First-principles data

compound & space group & method & ΔE_f [eV per atom] \\
\hline
rhombohedral In3BSbAs3 & R3m & HSE06 & -0.07 \\
IrInO4 & I41md & rMS-RPBEl & -0.76 \\